compound; space group; case; theory; remark; result
La3LuSc2O9; P3m1; -2% biaxial strain in the (0001) plane; DFT (PBEsol); -; calculated min. direct gap 2.718 eV
rhombohedral double perovskite Ba2BiSbO6; -; -; GW (G0W0@HSE06); -; "calculated min. direct gap 4.556 eV; median photon energy of the optical transitions 9.272 eV"
TlScF6; R-3; -; TASK; -; calculated min. direct gap 5.564 eV
Cu2HgTiSe2Te2; C2; -; DFT (PBEsol); doubtful: the gap is so narrow that the bands may be crossed or inverted; calculated min. direct gap 0.233 eV